Calculated properties

We ran ωB97M(2)//PBE0-D3(BJ) on the gas-phase reaction Nb(OH)5 → Nb(OH)4 + OH (remark: not checked against measurements) and found that its enthalpy of bond dissociation at 298 K is 414.2 kJ/mol.